Simulation summary

Formula & Symmetry & Case & Theory & Remark & Result \\
\hline
Pt_Ti defect 1.3 Å beneath the Al-terminated (110) surface of Al$_{3}$Ti & - & - & rev-vdW-DF2 & - & vertical position of Pt above the clean surface's outermost atoms -1.46 Å; off-center displacement of Pt 0.21 Å; closest platinum–aluminum contact distance 2.54 Å; Bader net atomic charge Q(Pt) -2.58 e; largest host-lattice atomic displacement u$_{max}$ 0.14 Å \\
monoclinic gallium oxide & - & C$_{O}$–H$_{i}$ center, charge +3, at a 3-fold site of O, C1 but nearly Cs symmetry, local vibrational mode: the 2nd highest of 5, a bend or wag of H across its bond to C & RPBE at r2SCAN's lattice & - & vibrational frequency in the harmonic approximation 1318 cm^-1 \\
dipolar dissociation (DD) channel e⁻ + GeF$_{2}$Cl$_{2}$ → Cl⁻ + [GeF$_{2}$Cl]⁺ + e⁻ (gas phase) & - & - & CCSD(T)//ωB97X-D3(BJ) & not checked against measurements & 0 K thermochemical threshold energy 9.82 eV \\
amorphous TiO$_{2}$ with 4.1×10¹⁴ OH/cm² & - & H2O adsorbed on a full inhibitor layer of (dimethylamino)trimethylsilane (bound by SiMe3(NMe2) + H* → SiC3H9* + C2H7N; 3.4 per nm²), lateral cell area: 1.46 nm² & ωB97M-V//r2SCAN+rVV10 & r2SCAN+rVV10 missed its lab check on layers' densities and losses; one patch of a glass that a learned potential made & molecular adsorption energy (negative if bound) -0.43 eV \\
HZO (HfZrO$_{4}$) & Pc & N$_{i}$, polar orthorhombic phase, Hf and Zr in alternate (001) planes, charge -2, spin 1/2, about C1 symmetry, nucleus: Hf with 7 O at 2.06 to 2.35 Å and 1 N at 2.46 Å, 2.46 Å from the atom with the most spin & HSE06 & this charge is never the stable one; the isotropic part lacks core polarization & ¹⁷⁷Hf principal hyperfine coupling constant (smallest in magnitude) 25.0 MHz; intermediate-magnitude principal value of the ¹⁷⁷Hf hyperfine tensor 25.9 MHz; ¹⁷⁷Hf A-tensor eigenvalue of largest magnitude 40.1 MHz \\
reaction [NiCl2]2(g) + 8 SiHCl3(g) → Ni2Si(s) + 7 SiCl4(g) + 4 H2(g) & - & - & r2SCAN+rVV10//rev-vdW-DF2 & this method missed its lab check, putting depositions too far uphill & electronic energy change of the reaction, ΔE -5.79 eV; ΔG$_{rxn}$ (200 °C, each gas at 1 bar) -5.94 eV; ΔG$_{rxn}$ (300 °C, each gas at 1 bar) -5.94 eV; ΔG$_{rxn}$ (400 °C, each gas at 1 bar) -5.94 eV \\
splitting of the silicon–hydrogen bond of Si(OSiH$_{3}$)$_{3}$–H (a cluster mimicking the native oxide film on silicon) by OH⁻ in water & - & microsolvated by 3 extra waters, 1 mol/L etchant, associative route & ωB97M-V/SMD//B3LYP-D4 & this method missed its lab check & relative electronic energy of the product complex (separated reactants set to zero) -149.6 kJ/mol \\
polar orthorhombic (Pca21) ZrO$_{2}$ with Mg on 3.12% of the cation sites and compensating vacancies on 1.56% of the O sites & - & polar-phase (111) in-plane lattice, ε$_{∥}$ = -3%, this phase in its lowest-energy epitaxial orientation, single quasirandom Zr$_{31}$MgO$_{63}$ supercell & PBEsol & not checked against measurements & total energy relative to the ferroelectric orthorhombic (Pca2_1) film -0.1 meV per formula unit \\
amorphous InGaZnO4 of low density (5.53 g/cm³) & - & O atom (bonded to 3 In; to 3 In and 1 Zn without the defect; 2.61 Å from the defect) at an O vacancy (charge +2; the missing O was bonded to 2 In and 1 Ga; nearest metals In at 2.5 Å, Ga at 3.0 Å, In at 3.0 Å, Zn at 3.1 Å and In at 3.3 Å) & r2SCAN & not checked against measurements; a learned potential made the glass; without the cell's charged background, about 0.2 eV higher per unit of positive charge; with the core hole its sign may differ & initial-state ΔBE(O 1s) vs. the O mean in the defect-free film -0.21 eV; initial-state O 1s core-level binding energy shift relative to the same atom in the defect-free structure -0.15 eV \\
free-standing cubic (P$\bar{4}$3m) HfO$_{2}$(111) slab with 5 cation layers & - & at +3% biaxial strain, bare, held to its symmetry & r2SCAN+rVV10 & not checked against measurements; keeps its phase only while its symmetry is held & mean bond distance from O to its 3 nearest-neighbor cations at the surface the polarization points toward 2.19 Å; average q$_{Bader}$ of O bound to 3 cations (P+ face) -1.34 e; mean bond distance from O to its 4 nearest-neighbor cations at the surface the polarization points toward 2.23 Å; average q$_{Bader}$ of O bound to 4 cations (P+ face) -1.35 e \\
Se-site Hf in free-standing 2H-WSe$_{2}$ single layer & - & - & rev-vdW-DF2 & - & stable charge state at midgap Fermi level 0.00 e \\
cubic indium arsenide & F$\bar{4}$3m & Ga$_{In}$, neutral charge state & HSE06 & - & distance between Ga and its 4 nearest As neighbours 2.51 Å; stretching force constant between gallium and each of its 4 nearest arsenic atoms 4.5 eV/Å² \\
h-BN-like Al$_{0.75}$Sc$_{0.25}$N with 8.33% Y substitution on the cation sublattice, layers constrained to be planar & - & wz (0001) in-plane lattice, ε$_{∥}$ = +3%, 1 SQS, Al$_{32}$Sc$_{12}$Y$_{4}$N$_{48}$ & r2SCAN+rVV10 & not checked against measurements & ΔE vs. wurtzite film 111.1 meV per formula unit \\
amorphous Ta$_{2}$O$_{5}$ with 4.7×10¹⁴ OH/cm² & - & reaction [C2H3O2]* + Ru(tmm)(CO)3 → [C2H3O2]Ru(tmm)(CO)2* + CO (Ru(tmm)(CO)3 = tricarbonyl(trimethylenemethane)ruthenium) at a full inhibitor layer of acetic acid (bound by AcOH + OH* → C2H3O2* + H2O; 3.9 per nm²), lateral cell area: 1.27 nm² & r2SCAN+rVV10 & not checked against measurements; one patch of a glass that a learned potential made; the slab has a lower form & reaction energy from the separated reactants to the adsorbed products 0.47 eV; reaction energy from the separated reactants to the separated products 0.78 eV \\
Ta$_{3}$Be$_{2}$ intermetallic & P4/mbm & r²SCAN geometry & PBEsol & - & ballistic-limit conductance per cross-sectional area, current crossing the (001) plane 0.941 ×10¹⁵ S/m²; ballistic-limit conductance per cross-sectional area, current crossing the (100) plane 0.718 ×10¹⁵ S/m²; ballistic-limit conductance per cross-sectional area, current crossing the (110) plane 0.671 ×10¹⁵ S/m²; ballistic-limit conductance per cross-sectional area, current crossing the (101) plane 0.916 ×10¹⁵ S/m²; ballistic-limit conductance per cross-sectional area, current crossing the (111) plane 0.882 ×10¹⁵ S/m² \\
clean TiN(100) slab & - & surface Ti atom (bonded to 5 N, and to O of the adsorbate; 0.1 Å below the adsorbate-free surface's top heavy atom; one of 2 alike) beside intact adsorbed MeSO3H, adsorbed at a surface density of 0.86 × 10¹⁴ per cm² & r2SCAN+rVV10 & at best metastable, as a reacted form is lower & distance from Ti to its nearest bonded N neighbour 2.03 Å; length of the longest titanium–nitrogen bond 2.13 Å; substrate–adsorbate bond distance d(Ti–O) 2.40 Å \\
Al substituting for Ti at the coincidence interface of C54 TiSi2(001) with Si-terminated 3C-SiC(111) & - & substituting for Ti 1.0 Å from the interface plane, one solute atom per 0.59 nm², matched at 3:7 surface cells, rotated by 10.7°, SiC strained by 1.6% and 1%, with a the shortest axis and c the longest & r2SCAN & not checked against measurements; an idealized interface, with no sites tried inside the SiC & energy of the segregated solute minus that of the solute on a substitutional site in bulk TiSi$_{2}$ -0.82 eV \\
regular Si-O bond near the interface of HfO2/SiO2 on Si(001) & - & 1.7 Å into the amorphous SiO2 from interface 1, the upper (001) face of Si against SiO2, total charge 0, reaction: among the atoms of Si-O + H2, a step that breaks Hf-H and H-H and forms O-H and Si-H & r2SCAN & one path at one site in one model; a more direct path may be much lower; not checked against measurements & transition-state energy relative to the isolated neutral site and gas-phase H$_{2}$ 2.73 eV \\
benzene adsorbed on bare θ-TaN(0001), ending in Ta & - & molecular adsorption, coverage 1.12 nm⁻² & rev-vdW-DF2 & the same calculation in r2SCAN+rVV10 missed its lab check; the surface is metastable, as it has a lower form & adsorption energy E$_{ads}$ (negative = exothermic) -3.22 eV \\
β-silicon nitride & - & H$_{i}$–O$_{i}$ center, charge 0, spin 1/2, about C1 symmetry, nucleus: Si with 4 N at 1.71 to 1.75 Å, 2.94 Å from the atom with the most spin & HSE06 & this charge is never the stable one & site spin magnetisation (Voronoi-cell integration) 0.002 electrons; site-projected net spin of s character (PAW sphere) -0.001 electrons; spin-up minus spin-down p occupation in the atom's PAW sphere -0.002 electrons; d-projected spin magnetization within the atom's PAW sphere 0.002 electrons \\
Zr2Si & I4/mcm & Zr vacancy & r2SCAN + transition-state theory with r2SCAN vibrations & this method missed its lab check on diffusion in compounds; uses lower magnetic states in which it wasn't relaxed & log10 of the defect diffusivity in the basal plane in cm²/s at 300 °C -17.2 \\
hydroxylated α-cristobalite SiO$_{2}$(101) (single silanols, 4.9 OH/nm²) & - & Hf atom (in a molecule with no bond to the surface; bonded to 3 N and 5 C) of intact adsorbed HfCp(NMe2)3, adsorbed at a surface density of 0.61 × 10¹⁴ per cm² & HSE06 ΔSCF on r2SCAN+rVV10 geometries & its lab check passed, but had no case like this; its calibration, in a metal, may not carry over; less sure for a transition metal in a compound & E$_{B}$(Hf 4f7/2) (adsorbate-free surface E$_{vac}$ = 0, calibrated to one experimental line) 21.14 eV \\
polar orthorhombic ZrO$_{2}$ (space group Pca2₁) & - & (111) film at +1% in-plane biaxial strain, single-domain switching, polar and nonpolar (spacer) layers trading places & PBEsol & not checked against measurements & polarization reversal barrier 38.0 meV per formula unit; ½ΔP on switching, c-axis component 51.9 μC/cm² \\
interstitial Mo in amorphous Zn$_{2}$SiO$_{4}$ & - & Fermi level at the middle of the band gap & r2SCAN+rVV10 on r2SCAN geometries & not checked against measurements; a learned potential made the glass; a higher charge may be more stable & most stable charge state 3 e \\